{"compound": "GaAlB2As4", "space_group": "I-4", "method": "HSE06", "theoretical minimum direct band gap [eV]": 1.58}
{"compound": "tetragonal BaMgSnBi", "space_group": "P4/nmm", "method": "r2SCAN+rVV10", "volume [Å^3/atom]": 33.5}
{"compound": "tetragonal TaMo", "space_group": "P4/nmm", "method": "r2SCAN", "volume [Å^3/atom]": 16.7}
{"compound": "hexagonal Sc₂Tc₃Rh", "space_group": "P6₃/mmc", "method": "r2SCAN", "magnetic moment per atom [μB/atom]": 0.00}